## InP (F-43m), Cu on In's site at the P core of the perfect 60° dislocation, Burgers vector 1/2⟨110⟩, line along ⟨110⟩, glide plane (111), core structure: glide set, with a 5/7 ring and a single period, one defect per 16.7 Å of line
DFT (r2SCAN) results
nearest-neighbor distance of Cu in bulk, q = -2: 2.31 Å
Lowdin charge of Cu, bulk defect in charge state -2: 0.76 e

## AlAs (F-43m), interstitial Cu at the Al core of the 30° Shockley partial, Burgers vector 1/6⟨112⟩, line along ⟨110⟩, glide plane (111), core structure: glide set, with its core atoms paired along the line, one defect per 16.1 Å of line
DFT (r2SCAN) results
nearest-neighbor distance of Cu in bulk, q = +1: 2.49 Å
Lowdin charge of Cu, bulk defect in charge state +1: 0.83 e

## AlP (F-43m), Cu_Al substitutional defect at a 30° Shockley partial with Al core, Burgers vector 1/6⟨112⟩, line along ⟨110⟩, glide plane (111), core structure: glide set, with its core atoms paired along the line, one defect per 15.5 Å of line
DFT (r2SCAN) results
d_NN(Cu) at the dislocation core, q = 0: 2.22 Å
Löwdin Q(Cu), core site, charge state 0: 0.70 e
distance r from the core center, most stable site, charge state 0: 0.6 Å
excess Voronoi volume of its most stable site in the clean dislocation core, for charge state 0: 4.0 %